First-principles data

We ran scalar-relativistic r2SCAN on a pair of neutral Cr and Pb atoms in vacuum (lowest-lying state found, unrestricted orbitals) and found that its expectation value of S² (0.7 Å apart) is 0.00, its expectation value of S² (0.8 Å apart) is 0.00, its expectation value of S² (0.9 Å apart) is 0.00, its expectation value of S² (1 Å apart) is 0.24, its expectation value of S² (1.1 Å apart) is 0.94 and its expectation value of S² (1.2 Å apart) is 3.20. When a pair of neutral He and Te atoms in vacuum (lowest-lying state found, unrestricted orbitals) is calculated with scalar-relativistic r2SCAN, the expectation value of S² (0.1 Å apart) is 0.00, the expectation value of S² (0.125 Å apart) is 0.00, the expectation value of S² (0.15 Å apart) is 0.00, the expectation value of S² (0.2 Å apart) is 0.00, the expectation value of S² (0.25 Å apart) is 0.00 and the expectation value of S² (0.3 Å apart) is 0.00. When a pair of neutral Be and Sr atoms in vacuum (lowest-lying state found, unrestricted orbitals) is calculated with scalar-relativistic r2SCAN, the expectation value of S² (0.35 Å apart) is 2.01, the expectation value of S² (0.4 Å apart) is 2.01, the expectation value of S² (0.45 Å apart) is 2.01, the expectation value of S² (0.5 Å apart) is 2.01, the expectation value of S² (0.6 Å apart) is 2.01 and the expectation value of S² (0.7 Å apart) is 2.02. We ran scalar-relativistic r2SCAN on a pair of neutral Nb and Cd atoms in vacuum (lowest-lying state found, unrestricted orbitals) and found that its expectation value of S² (2.2 Å apart) is 8.77, its expectation value of S² (2.4 Å apart) is 8.77, its expectation value of S² (2.6 Å apart) is 8.76 and its expectation value of S² (2.8 Å apart) is 8.77. We ran scalar-relativistic r2SCAN on an isolated pair of neutral V and Os atoms (lowest electronic state found, spin-unrestricted) and found that its expectation value of S² (0.7 Å apart) is 0.79, its expectation value of S² (0.8 Å apart) is 0.77, its expectation value of S² (0.9 Å apart) is 0.77, its expectation value of S² (1 Å apart) is 0.77, its expectation value of S² (1.1 Å apart) is 0.77 and its expectation value of S² (1.2 Å apart) is 0.78. When a pair of neutral N and Tc atoms in vacuum (lowest-lying state found, unrestricted orbitals) is calculated with scalar-relativistic r2SCAN, the expectation value of S² (0.15 Å apart) is 2.00, the expectation value of S² (0.2 Å apart) is 0.00, the expectation value of S² (0.25 Å apart) is 0.00, the expectation value of S² (0.3 Å apart) is 0.00, the expectation value of S² (0.35 Å apart) is 0.00 and the expectation value of S² (0.4 Å apart) is 0.00. We ran scalar-relativistic r2SCAN on a pair of neutral Pd and Pb atoms in vacuum (lowest-lying state found, unrestricted orbitals) and found that its expectation value of S² (0.9 Å apart) is 2.01, its expectation value of S² (1 Å apart) is 2.01, its expectation value of S² (1.1 Å apart) is 2.01, its expectation value of S² (1.2 Å apart) is 2.01, its expectation value of S² (1.3 Å apart) is 2.07 and its expectation value of S² (1.4 Å apart) is 2.07. We ran scalar-relativistic r2SCAN on an isolated pair of neutral Sr and La atoms (lowest electronic state found, spin-unrestricted) and found that its expectation value of S² (0.8 Å apart) is 0.83, its expectation value of S² (0.9 Å apart) is 3.76, its expectation value of S² (1 Å apart) is 3.76, its expectation value of S² (1.1 Å apart) is 3.77, its expectation value of S² (1.2 Å apart) is 0.78 and its expectation value of S² (1.3 Å apart) is 8.77. When a pair of neutral Cr and Br atoms in vacuum (lowest-lying state found, unrestricted orbitals) is calculated with scalar-relativistic r2SCAN, the expectation value of S² (0.6 Å apart) is 0.76, the expectation value of S² (0.7 Å apart) is 3.76, the expectation value of S² (0.8 Å apart) is 3.76, the expectation value of S² (0.9 Å apart) is 3.76, the expectation value of S² (1 Å apart) is 3.77 and the expectation value of S² (1.1 Å apart) is 8.76. When a pair of neutral Ge and Ir atoms in vacuum (lowest-lying state found, unrestricted orbitals) is calculated with scalar-relativistic r2SCAN, the expectation value of S² (1.4 Å apart) is 0.76, the expectation value of S² (1.5 Å apart) is 0.76, the expectation value of S² (1.6 Å apart) is 0.76, the expectation value of S² (1.8 Å apart) is 0.76 and the expectation value of S² (2 Å apart) is 0.78. When a pair of neutral B and Kr atoms in vacuum (lowest-lying state found, unrestricted orbitals) is calculated with scalar-relativistic r2SCAN, the expectation value of S² (0.4 Å apart) is 3.75, the expectation value of S² (0.45 Å apart) is 3.75, the expectation value of S² (0.5 Å apart) is 3.75, the expectation value of S² (0.6 Å apart) is 3.76, the expectation value of S² (0.7 Å apart) is 3.76 and the expectation value of S² (0.8 Å apart) is 0.76. When a pair of neutral S and Zr atoms in vacuum (lowest-lying state found, unrestricted orbitals) is calculated with scalar-relativistic r2SCAN, the expectation value of S² (1.1 Å apart) is 1.01, the expectation value of S² (1.2 Å apart) is 1.01, the expectation value of S² (1.3 Å apart) is 6.01, the expectation value of S² (1.4 Å apart) is 2.01, the expectation value of S² (1.5 Å apart) is 2.01 and the expectation value of S² (1.6 Å apart) is 2.01. We ran scalar-relativistic r2SCAN on a pair of neutral Be and Tl atoms in vacuum (lowest-lying state found, unrestricted orbitals) and found that its expectation value of S² (1 Å apart) is 3.76, its expectation value of S² (1.1 Å apart) is 3.76, its expectation value of S² (1.2 Å apart) is 3.76, its expectation value of S² (1.3 Å apart) is 3.76, its expectation value of S² (1.4 Å apart) is 3.76 and its expectation value of S² (1.5 Å apart) is 3.76. We ran scalar-relativistic r2SCAN on a pair of neutral Y and Mo atoms in vacuum (lowest-lying state found, unrestricted orbitals) and found that its expectation value of S² (0.7 Å apart) is 0.75, its expectation value of S² (0.8 Å apart) is 0.75, its expectation value of S² (0.9 Å apart) is 0.76, its expectation value of S² (1 Å apart) is 0.76, its expectation value of S² (1.1 Å apart) is 0.75 and its expectation value of S² (1.2 Å apart) is 0.75. When a pair of neutral Ne and K atoms in vacuum (lowest-lying state found, unrestricted orbitals) is calculated with scalar-relativistic r2SCAN, the expectation value of S² (1.5 Å apart) is 0.75, the expectation value of S² (1.6 Å apart) is 0.75, the expectation value of S² (1.8 Å apart) is 0.75, the expectation value of S² (2 Å apart) is 0.75, the expectation value of S² (2.2 Å apart) is 0.75 and the expectation value of S² (2.4 Å apart) is 0.75. We ran scalar-relativistic r2SCAN on a pair of neutral Ge and Hg atoms in vacuum (lowest-lying state found, unrestricted orbitals) and found that its expectation value of S² (1.4 Å apart) is 2.01, its expectation value of S² (1.5 Å apart) is 2.01, its expectation value of S² (1.6 Å apart) is 2.01, its expectation value of S² (1.8 Å apart) is 2.01, its expectation value of S² (2 Å apart) is 2.01 and its expectation value of S² (2.2 Å apart) is 2.01. When a pair of neutral Ar and Fe atoms in vacuum (lowest-lying state found, unrestricted orbitals) is calculated with scalar-relativistic r2SCAN, the expectation value of S² (1.8 Å apart) is 6.02, the expectation value of S² (2 Å apart) is 6.02, the expectation value of S² (2.2 Å apart) is 6.02, the expectation value of S² (2.4 Å apart) is 6.02, the expectation value of S² (2.6 Å apart) is 6.02 and the expectation value of S² (2.8 Å apart) is 6.02. We ran scalar-relativistic r2SCAN on a pair of neutral B and Sr atoms in vacuum (lowest-lying state found, unrestricted orbitals) and found that its expectation value of S² (0.4 Å apart) is 0.75, its expectation value of S² (0.45 Å apart) is 0.75, its expectation value of S² (0.5 Å apart) is 0.75, its expectation value of S² (0.6 Å apart) is 0.76, its expectation value of S² (0.7 Å apart) is 0.76 and its expectation value of S² (0.8 Å apart) is 0.76. When a pair of neutral Si and Tc atoms in vacuum (lowest-lying state found, unrestricted orbitals) is calculated with scalar-relativistic r2SCAN, the expectation value of S² (1.1 Å apart) is 0.76, the expectation value of S² (1.2 Å apart) is 0.79, the expectation value of S² (1.3 Å apart) is 0.77, the expectation value of S² (1.4 Å apart) is 0.94, the expectation value of S² (1.5 Å apart) is 3.78 and the expectation value of S² (1.6 Å apart) is 3.79. We ran scalar-relativistic r2SCAN on an isolated pair of neutral Ca and Xe atoms (lowest electronic state found, spin-unrestricted) and found that its expectation value of S² (1.2 Å apart) is 6.01, its expectation value of S² (1.3 Å apart) is 1.00, its expectation value of S² (1.4 Å apart) is 2.00, its expectation value of S² (1.5 Å apart) is 0.00, its expectation value of S² (1.6 Å apart) is 0.00 and its expectation value of S² (1.8 Å apart) is 0.00. We ran scalar-relativistic r2SCAN on a pair of neutral Cl and Fe atoms in vacuum (lowest-lying state found, unrestricted orbitals) and found that its expectation value of S² (1.8 Å apart) is 3.83. We ran scalar-relativistic r2SCAN on a pair of neutral Hg and Tl atoms in vacuum (lowest-lying state found, unrestricted orbitals) and found that its expectation value of S² (1.6 Å apart) is 0.75, its expectation value of S² (1.8 Å apart) is 0.75, its expectation value of S² (2 Å apart) is 0.75, its expectation value of S² (2.2 Å apart) is 0.75, its expectation value of S² (2.4 Å apart) is 0.75 and its expectation value of S² (2.6 Å apart) is 0.75. When a pair of neutral Ni and Zn atoms in vacuum (lowest-lying state found, unrestricted orbitals) is calculated with scalar-relativistic r2SCAN, the expectation value of S² (2 Å apart) is 2.03 and the expectation value of S² (2.2 Å apart) is 2.03. We ran scalar-relativistic r2SCAN on a pair of neutral Kr and Pb atoms in vacuum (lowest-lying state found, unrestricted orbitals) and found that its expectation value of S² (0.8 Å apart) is 2.03, its expectation value of S² (0.9 Å apart) is 2.02, its expectation value of S² (1 Å apart) is 2.02, its expectation value of S² (1.1 Å apart) is 2.01, its expectation value of S² (1.2 Å apart) is 2.01 and its expectation value of S² (1.3 Å apart) is 2.01.